Simulation summary

Calculations on lithium bifluoride (LiHF2) in R-3m, rhombohedral with PBEsol yield an E_f of -2.4 eV atom⁻¹. Measurements on LiHF2 (R-3m) find a formation enthalpy of -945.3 kJ/mol (298 K). With r2SCAN, we obtain for Co2LaSrN2 in P-4m2, tetragonal (remark: doubtful: a missing or small moment may come from starting with too little spin, or none) an average volume per atom of 16 Å³/atom. With TPSS, we obtain for ordered Cd0.2Zn0.8Te in R3m, rhombohedral a hole eff. mass (directional harmonic avg.) of 0.278 m₀. With PBEsol, we obtain for BiBa2K2Sb in P-4m2, tetragonal (under biaxial strain of -1.5% in the (100) plane) a wavenumber of the lowest-lying optical phonon at the Brillouin zone centre (negative if imaginary) of 28.63 1/cm. With rVV10, we obtain for Pt2S2ClF3 in P1, triclinic (remark: doubtful) a hole eff. mass (directional harmonic avg.) of 3.340 m₀. With DD-PBE0, we obtain for PbCdTl2Br6 in R3, rhombohedral a theoretical band-gap energy of 3.7 eV. With WC, we obtain for SnCu2O2 in C2/c, monoclinic a theoretical minimum direct band gap of 1.004 eV. Calculations on Al2Mo in Cmmm, orthorhombic with SevenNet-l3i5 (machine-learned potential) yield a wavenumber of the lowest-lying optical phonon at the Brillouin zone centre (negative if imaginary) of 106.6 1/cm. Calculations on L10 PtZn with HSE06 yield a theoretical band-gap energy of 0.0 eV. Calculations on Pt2ReTi3 in P4/mmm, tetragonal with HSE06 yield a wavenumber of the lowest-lying optical phonon at the Brillouin zone centre (negative if imaginary) of 75.76 1/cm. Calculations on LaAuZn2Ga in Imm2 with PBEsol+SOC yield a near-Fermi-level density of states (DOS, window half-width ≈ 0.2 eV) of 0.591 states/eV per atom. Calculations on AlRuNb4C2 in P-6m2, hexagonal with r2SCAN+SOC yield a near-Fermi-level density of states (DOS, window half-width ≈ 0.2 eV) of 0.456 states/eV per atom.